Computed values

* W₂VCN₂ in #187: PBEsol+DMFT max. long-lived d moment (PM state) 0.176 μ_B, largest instantaneous d-shell magnetic moment 1.708 μ_B
* GaZnFe₄ in #12, (100) face, film 7.0 angstroms in thickness: PBEsol+DMFT (remark: doubtful: the cells may differ in a second way, such as a distortion that only some of them made, so their differences needn't come from the stated change) max. long-lived d moment (PM state) 1.294 μ_B, largest instantaneous d-shell magnetic moment 2.130 μ_B
* Ga₅CoSr in #123: PBEsol+DMFT max. long-lived d moment (PM state) 0.113 μ_B, largest instantaneous d-shell magnetic moment 1.395 μ_B
* RuP in #12: PBEsol+DMFT max. long-lived d moment (PM state) 0.052 μ_B, largest instantaneous d-shell magnetic moment 1.457 μ_B, m*/m_band 1.118
* Al₄Cr₂Zr in #139, (101) face, film 3.9 angstroms in thickness: PBEsol+DMFT max. long-lived d moment (PM state) 0.358 μ_B, largest instantaneous d-shell magnetic moment 2.015 μ_B, m*/m_band 1.258
* KH₂NiPO₅ in #31, (100) face, film 8.3 angstroms in thickness: PBEsol+DMFT max. long-lived d moment (PM state) 1.883 μ_B, largest instantaneous d-shell magnetic moment 1.914 μ_B
* AgFe₂S₃, (001) surface slab, approximately 11 Å thick, with Te on the outermost S sites: PBEsol+DMFT max. long-lived d moment (PM state) 2.252 μ_B, largest instantaneous d-shell magnetic moment 2.584 μ_B
* Pt₂CoW in #63: PBEsol+DMFT max. long-lived d moment (PM state) 0.497 μ_B, largest instantaneous d-shell magnetic moment 1.537 μ_B, m*/m_band 1.459
* Ni₂PtCo₂ in #139, (110) face, film 5.5 angstroms in thickness: PBEsol+DMFT max. long-lived d moment (PM state) 1.634 μ_B, largest instantaneous d-shell magnetic moment 1.889 μ_B, m*/m_band 4.220
* BaMnP2S8 in P-3, As substituting for P, 1 in 6: PBEsol+DMFT max. long-lived d moment (PM state) 3.272 μ_B, largest instantaneous d-shell magnetic moment 3.494 μ_B
* W₃V₂Ti₂ in #166: PBEsol+DMFT max. long-lived d moment (PM state) 0.478 μ_B, largest instantaneous d-shell magnetic moment 1.917 μ_B, m*/m_band 1.268
* NiY₂F₈ in #12, (110) face, film 16.5 angstroms in thickness: PBEsol+DMFT max. long-lived d moment (PM state) 1.929 μ_B, largest instantaneous d-shell magnetic moment 1.947 μ_B
* Al₂CuCr in #123: PBEsol+DMFT max. long-lived d moment (PM state) 1.383 μ_B, largest instantaneous d-shell magnetic moment 2.299 μ_B
* YCo2Ga2 in I4/mmm: PBEsol+DMFT max. long-lived d moment (PM state) 0.143 μ_B, largest instantaneous d-shell magnetic moment 1.433 μ_B, m*/m_band 1.305
* Nb₂Ti₃C₄ in #12: PBEsol+DMFT max. long-lived d moment (PM state) 0.095 μ_B, largest instantaneous d-shell magnetic moment 1.671 μ_B
* monoclinic VInO₄ in #12: PBEsol+DMFT max. long-lived d moment (PM state) 0.000 μ_B, largest instantaneous d-shell magnetic moment 1.480 μ_B
* Ni₇Co in #187: PBEsol+DMFT max. long-lived d moment (PM state) 1.293 μ_B, largest instantaneous d-shell magnetic moment 1.764 μ_B
* rhombohedral Ni₃Se₂ in #155: PBEsol+DMFT max. long-lived d moment (PM state) 0.093 μ_B, largest instantaneous d-shell magnetic moment 1.021 μ_B, m*/m_band 1.552
* Sn₂Co₂Ca in #139, (100) face, film 8.3 angstroms in thickness: PBEsol+DMFT max. long-lived d moment (PM state) 1.131 μ_B, largest instantaneous d-shell magnetic moment 1.646 μ_B, m*/m_band 2.755
* gamma-AlTi, point defect As_{Al}, with 6.25% arsenic: PBEsol+DMFT max. long-lived d moment (PM state) 0.272 μ_B, largest instantaneous d-shell magnetic moment 1.656 μ_B
* Mn2Zn5 in C2/c: PBEsol+DMFT (remark: not the ground state) max. long-lived d moment (PM state) 3.114 μ_B, largest instantaneous d-shell magnetic moment 3.317 μ_B
* Y6FeSb2 in P-62m, Si substituting for Sb, 1 in 6: PBEsol+DMFT max. long-lived d moment (PM state) 0.403 μ_B, largest instantaneous d-shell magnetic moment 1.910 μ_B
* BiRu₂Ba₃O₉ in #164: PBEsol+DMFT max. long-lived d moment (PM state) 1.678 μ_B, largest instantaneous d-shell magnetic moment 2.205 μ_B
* MoZr₃HfC₅ in #160: PBEsol+DMFT max. long-lived d moment (PM state) 0.131 μ_B, largest instantaneous d-shell magnetic moment 1.751 μ_B
* V₄C₂PS in #187: PBEsol+DMFT max. long-lived d moment (PM state) 0.214 μ_B, largest instantaneous d-shell magnetic moment 1.804 μ_B
* NbRb₂F₂Br₄ in #12: PBEsol+DMFT max. long-lived d moment (PM state) 0.921 μ_B, largest instantaneous d-shell magnetic moment 1.523 μ_B
* AlCr₂C in #166: PBEsol+DMFT max. long-lived d moment (PM state) 0.510 μ_B, largest instantaneous d-shell magnetic moment 1.963 μ_B
* anti-CdI2-type Ti₂O: PBEsol+DMFT max. long-lived d moment (PM state) 0.078 μ_B, largest instantaneous d-shell magnetic moment 1.575 μ_B
* ordered Zr₀.₂₅Ti₀.₇₅Zn₂ in #156, point defect Cd_{Zn} (site 1 of 4), 1 out of 24: PBEsol+DMFT max. long-lived d moment (PM state) 0.988 μ_B, largest instantaneous d-shell magnetic moment 1.929 μ_B
* TiHfGe in #189, (101̄0) face, film 6.1 angstroms in thickness: PBEsol+DMFT max. long-lived d moment (PM state) 0.530 μ_B, largest instantaneous d-shell magnetic moment 1.713 μ_B, m*/m_band 1.283
* Ni₄PdS₈ in #216, (001) face, film 9.4 angstroms in thickness: PBEsol+DMFT max. long-lived d moment (PM state) 0.137 μ_B, largest instantaneous d-shell magnetic moment 1.118 μ_B, m*/m_band 1.173
* NbW₂TiO₈ in #47: PBEsol+DMFT max. long-lived d moment (PM state) 0.088 μ_B, largest instantaneous d-shell magnetic moment 1.421 μ_B